Calculated properties

SnSi5C3Ge3 in No. 8 by LAK -> density of states within about 0.4 eV of the Fermi level 0.191 states/eV per atom
CuInI4 in No. 166, under biaxial strain of +3% in the (0001) plane by vdW-DF-C09 (remark: doubtful) -> density of states within about 0.4 eV of the Fermi level 0.815 states/eV per atom
Pd6Si2Ge in No. 190 by DFT-PBEsol -> density of states within about 0.4 eV of the Fermi level 0.210 states/eV per atom, energy relative to the P-6 order 5.159 meV/atom
LiV2O4 in No. 11, uniaxial strain ∥ [001]: -3% by PBE+rVV10L -> density of states within about 0.4 eV of the Fermi level 0.514 states/eV per atom, spin polarisation near the Fermi level 91.78 %, largest spin moment on one atom 1.383 μB
Hf2ZrNbO8 in No. 115 by DFT-r2SCAN (remark: doubtful: the average over energy may be far from the value at the Fermi level itself, and can even change the other way) -> density of states within about 0.4 eV of the Fermi level 0.259 states/eV per atom
RuCo2NiSi8 in R3m, -1% uniaxial strain along [0001] by DFT-PBE -> density of states within about 0.4 eV of the Fermi level 0.328 states/eV per atom, energy relative to the unstrained cell 1.004 meV/atom, uniaxial stress, positive in tension -2.241 GPa
GeSi2C2Sn in No. 156 by RPBE -> density of states within about 0.4 eV of the Fermi level 0.130 states/eV per atom
MnFeRh2 in P4/mmm by DFT-r2SCAN -> density of states within about 0.4 eV of the Fermi level 0.698 states/eV per atom, largest spin moment on one atom 3.848 μB
MoCrSb4 in No. 3, under biaxial strain of -2% in the (010) plane by DFT-PBE -> density of states within about 0.4 eV of the Fermi level 0.624 states/eV per atom, largest spin moment on one atom 2.631 μB, energy relative to the unstrained cell 10.96 meV/atom, mean in-plane stress, positive in tension -3.889 GPa
In in Cmce by r2SCAN+rVV10 -> density of states within about 0.4 eV of the Fermi level 0.258 states/eV per atom
TaWSe4 in No. 164 by rev-vdW-DF2 -> density of states within about 0.4 eV of the Fermi level 0.369 states/eV per atom
NbW3S8 in No. 8, uniaxial strain ∥ [010]: -3% by GFN1-xTB (tight binding) -> density of states within about 0.4 eV of the Fermi level 0.530 states/eV per atom, energy relative to the unstrained cell 8.378 meV/atom, uniaxial stress, positive in tension -5.636 GPa
CoRuNi in No. 156 by vdW-DF-cx -> density of states within about 0.4 eV of the Fermi level 1.419 states/eV per atom, largest spin moment on one atom 1.394 μB
ordered Hf0.125Ti0.875N in No. 10, under biaxial strain of -1% in the (100) plane by DFT (LDA) -> density of states within about 0.4 eV of the Fermi level 0.375 states/eV per atom, energy relative to the unstrained cell 3.962 meV/atom, mean in-plane stress, positive in tension -6.793 GPa
LiScNi2O4 in P4/mmm by DFT-PBE -> density of states within about 0.4 eV of the Fermi level 0.387 states/eV per atom
In3Cu5O4 in Pm, at 8 GPa by DFT-PBE -> density of states within about 0.4 eV of the Fermi level 0.203 states/eV per atom
Co2Ni3Si10 in Immm, +2.4% uniaxial strain along [010], other dimensions held by DFT-PBEsol -> density of states within about 0.4 eV of the Fermi level 0.184 states/eV per atom, uniaxial stress, positive in tension 5.566 GPa
Co2PtNiGe8 in No. 12, under biaxial strain of -0.8% in the (001) plane by DFT-r2SCAN -> density of states within about 0.4 eV of the Fermi level 0.281 states/eV per atom, energy relative to the unstrained cell 1.138 meV/atom, mean in-plane stress, positive in tension -1.426 GPa
Ti4V3N7 in No. 12, ε = +2% along [100], all other strain components zero by DFT (LDA) -> density of states within about 0.4 eV of the Fermi level 0.512 states/eV per atom, energy relative to the unstrained cell 6.148 meV/atom, uniaxial stress, positive in tension 10.63 GPa
YZr2Ni3Al3 in No. 38 by DFT-PBE -> density of states within about 0.4 eV of the Fermi level 0.596 states/eV per atom
Co3NiSi8 in No. 65, uniaxial strain ∥ [010]: +2% by DFT-r2SCAN -> density of states within about 0.4 eV of the Fermi level 0.244 states/eV per atom, energy relative to the unstrained cell 2.126 meV/atom, uniaxial stress, positive in tension 2.812 GPa
NiCr2Se4 in No. 227 by TPSS (remark: doubtful) -> density of states within about 0.4 eV of the Fermi level 0.537 states/eV per atom, spin polarisation near the Fermi level 60.85 %, largest spin moment on one atom 2.782 μB
HfTi3Nb2N6 in No. 156, under 4 GPa pressure by DFT-r2SCAN -> density of states within about 0.4 eV of the Fermi level 0.408 states/eV per atom
TaVS5 in No. 65 by LAK -> density of states within about 0.4 eV of the Fermi level 0.538 states/eV per atom
Sn5Cu3O8 in No. 99 by LDA+U -> density of states within about 0.4 eV of the Fermi level 0.253 states/eV per atom
SnSi5C4Ge2 in No. 156 by DFT-r2SCAN -> density of states within about 0.4 eV of the Fermi level 0.160 states/eV per atom
Ti2HfCN2 in P3m1, +2% uniaxial strain along [0001] by rSCAN -> density of states within about 0.4 eV of the Fermi level 0.338 states/eV per atom
SnMoS4 in No. 11, -1.5% (001) biaxial strain, out-of-plane dimension fixed by vdW-DF-C09 -> density of states within about 0.4 eV of the Fermi level 0.244 states/eV per atom
Bi-I by PW91 (remark: doubtful) -> density of states within about 0.4 eV of the Fermi level 0.192 states/eV per atom
MoRu11 in No. 155, uniaxial strain ∥ [1-100]: +1% by vdW-DF -> density of states within about 0.4 eV of the Fermi level 0.926 states/eV per atom
AuF2, ultrathin sheet by DFT-r2SCAN -> density of states within about 0.4 eV of the Fermi level 0.458 states/eV per atom
TaWMo2Si8 in No. 35 by DFT-PBE -> density of states within about 0.4 eV of the Fermi level 0.240 states/eV per atom